| Formula | Case | Method | Remark | pre-reaction complex (PRC) formation energy from the free gas molecule and the empty glass host [eV] |
|---|---|---|---|---|
| amorphous Si44O66 (SiOₓ, x = 1.5) | reaction Si-Si + H2 → Si-H + H-Si of one molecule with one Si-Si bond, at one 2.36 Å bond picked for a low transition state and for a low product, with the attacked Si bonded to 2 O and 2 Si, and the leaving Si to 2 O and 2 Si at angles of 100°, 101° and 108° to the bond | r2SCAN on r2SCAN+rVV10 geometries | not checked against measurements; the glass is a bond-switching model | 0.42 |